Computed values

When the recoil ejection of SiH from the surface of H-terminated Si(100)-(2×1) (one H per dimer atom) (kick along the outward normal to the group SiH as a whole, which has 3 Si-Si bonds to the surface and whose Si lies 1.39 Å below the highest atom, 1.18 nm² cell at 0 K) is calculated with r2SCAN (remark: this method missed its lab check on differences between elements' cohesive energies), the neutral SiH removal energy at frozen geometry is 7.10 eV.